With r²SCAN+rVV10, we obtain for orthorhombic CuInTeS in I2₁2₁2₁ a net spin moment of 0.00 μB per atom. With G0W0 from r²SCAN (with r²SCAN's spin-orbit coupling added), we obtain for monoclinic Sr₂Ta₂O₇ in P2₁/c a computed min. direct gap (G0W0, incl. SOC) of 5.15 eV and a computed ΔEg (direct minus fundamental, SOC-corrected G0W0) of 0.00 eV. With derived from r²SCAN and from AFQMC on cohesion (with the RPA's size correction), we obtain for triclinic RuSi₄P₄ in P1 an AFQMC cohesive energy density of 0.2876 eV/Å³. With r2SCAN, we obtain for tetragonal BiAsO₄ in I4₁/a a bulk modulus K of 143 GPa. Calculations on trigonal InGeO₃ in P3̄1m with AFQMC on cohesion (against r²SCAN) yield an AFQMC correction to the cohesive energy of 0.04 eV atom⁻¹. With the RPA on the bulk modulus (on r²SCAN's orbitals), we obtain for hexagonal SrCu₆As₄ in P6̄m2 a RPA bulk modulus of 95.3 GPa. With r2SCAN, we obtain for orthorhombic CdSiAsP in I2₁2₁2₁ a volume of 22.5 Å^3/atom. With r²SCAN+U, we obtain for rhombohedral GdCuO₃ in R3̄c a net spin moment of 0.00 μB per atom. With r2SCAN, we obtain for tetragonal Sr₃In₂O₅F₂ in I4/mmm a net spin moment of 0.00 μB per atom. Calculations on tetragonal BeCdGe₂As₄ in I4̄ with DD-RSH-CAM with spin-orbit coupling yield a computed bandgap of 0.93 eV. With a photovoltaic cell's simulation (drift-diffusion, with HSE06's gap and AMSET on r²SCAN's bands), we obtain for PtGeS in Pca21 a solar cell efficiency of 8.8 %, a fill factor under solar illumination of 78 %, a short-circuit responsivity under the solar spectrum of 145 mA/W and an open-circuit voltage (VOC) in sunlight of 0.77 V. With r²SCAN+U, we obtain for monoclinic Na₂CrF₄ in P2₁/c a bulk modulus K of 51 GPa.